CsTlZrF6 (P312) by DFT (PBEsol) -> electron effective mass 1.37 electron masses
RhAuO<sub>2</sub> (P6<sub>3</sub>/mmc) by TASK -> electron effective mass 0.53 electron masses
VHfSi<sub>2</sub>O<sub>7</sub> (C2) by DFT (PBEsol) -> electron effective mass 1.56 electron masses
Cs2NaAlBr6 (Fm-3m) by r²SCAN+D3(BJ) -> electron effective mass 0.37 electron masses